Calculated properties

Formula & Space group & Functional & Result \\
\hline
CuMo$_{3}$Ti$_{4}$ & Pmmm & r²SCAN & volumetric mass density 7.335 g/cm3; average distance from each atom to its closest neighbor 2.654 Å; unit cell dimension a 3.170 Å; unit-cell parameter b 4.507 Å; c-axis length 8.601 Å; average nearest-neighbor distance at the 8-coordinate Cu site 2.724 Å \\
Cd$_{4}$HgSe$_{2}$Te$_{3}$ & R3m & r²SCAN & volumetric mass density 6.052 g/cm3; average distance from each atom to its closest neighbor 2.746 Å; unit cell dimension a 4.524 Å; c-axis length 55.30 Å; average nearest-neighbor distance at the 4-coordinate Cd site 2.770 Å \\
C$_{3}$TaTi$_{2}$ & P$\bar{6}$m2 & GGA-PBEsol & volumetric mass density 8.012 g/cm3; average distance from each atom to its closest neighbor 2.202 Å; unit cell dimension a 3.014 Å; c-axis length 16.47 Å; average nearest-neighbor distance at the 6-coordinate Ti site 2.206 Å \\
AlC$_{3}$In$_{2}$Nb$_{6}$ & Cm & r²SCAN & volumetric mass density 7.648 g/cm3; average distance from each atom to its closest neighbor 2.381 Å; unit cell dimension a 5.436 Å; unit-cell parameter b 9.417 Å; c-axis length 7.435 Å; lattice angle β of the conventional cell 104.1 deg \\